Calculated properties

Formula & Space group & Case & Method & Remark & Room-temperature resistivity [μΩ·cm] \\
\hline
Mg6SiAl & P4/mmm, #123 & - & DFT (r2SCAN) & - & 9 \\
L12 PdPt3 & - & - & DFT (r2SCAN) & doubtful & 11 \\
Ti3W2Ta4 & P-3m1, #164 & - & DFT (PBEsol) & - & 42 \\
Ga2InZr & I-4m2, #119 & - & DFT (PBEsol) & - & 12 \\
W2Nb3TaC3 & P3m1, #156 & - & DFT (PBEsol) & - & 20 \\
InAg2Mg & Fm-3m, #225 & - & DFT (r2SCAN) & - & 6 \\
Ir2Rh & Immm & - & DFT (r2SCAN) & - & 7 \\
AlCuRuIr & F-43m, #216 & - & DFT (r2SCAN) & - & 19 \\
Mo3Nb2Hf & Cmmm, #65 & keeping the TaNb2Mo3 lattice & DFT (r2SCAN) & - & 12 \\
ordered Zr2In0.5Al0.5 & P-6m2, #187 & - & DFT (r2SCAN) & - & 80 \\
Pd4CuIn3 & P4/mmm & - & DFT (r2SCAN) & - & 9 \\
Nb6C3N2 & C2/m & - & DFT (PBEsol) & - & 32 \\
Al2NiRu & Fm-3m, #225 & - & DFT (r2SCAN) & - & 7 \\
Cu6PdGe & P-6m2, #187 & - & DFT (r2SCAN) & - & 9 \\
CoPd5GeSi2 & Amm2 & - & DFT (PBEsol) & - & 34 \\
HfNb3Ti2N6 & P3m1 & - & DFT (r2SCAN) & - & 107 \\